Computed values

r²SCAN predicts that Ga$_{10}$ON$_8$ (No. 156) has a bulk modulus of 166 GPa.
r²SCAN gives LiSr$_2$La$_3$Al$_2$Ta$_2$O$_{15}$ (No. 167) a bulk modulus of 157 GPa.
r²SCAN predicts that Ga$_7$N$_6$ (No. 160) has a bulk modulus of 176 GPa.
r²SCAN predicts that CaCoGa$_2$Al$_4$ (No. 123) has a bulk modulus of 87 GPa.
r²SCAN gives Ba$_2$Mg$_3$F$_{10}$ (No. 12) a bulk modulus of 77 GPa.
r²SCAN predicts that PaHf (No. 123) has a bulk modulus of 94 GPa.
r²SCAN predicts that Cu4ZnSn (F-43m) has a bulk modulus of 125 GPa.
r²SCAN predicts that CoMn$_3$N$_4$ (No. 12) has a bulk modulus of 242 GPa.
r²SCAN+U predicts that Cu$_2$Ta$_4$O$_{11}$ (No. 1) has a bulk modulus of 195 GPa.
r²SCAN+rVV10 predicts that HgTe$_2$ (No. 154) has a bulk modulus of 21 GPa.
r²SCAN+U predicts that Ba$_3$Mn$_7$O$_{10}$ (No. 63) has a bulk modulus of 114 GPa.
r²SCAN predicts that Ti$_5$B$_4$C$_3$ (No. 164) has a bulk modulus of 256 GPa.
r²SCAN predicts that NbRe$_2$B (No. 63) has a bulk modulus of 326 GPa.
r²SCAN+U predicts that Li$_6$Mg$_3$CrSi$_2$O$_{12}$ (No. 1) has a bulk modulus of 88 GPa.
r²SCAN predicts that YOBr (P4/nmm) has a bulk modulus of 31 GPa.
GGA-PBEsol predicts that Sc$_3$Zr$_5$Ti (No. 189) has a bulk modulus of 87 GPa.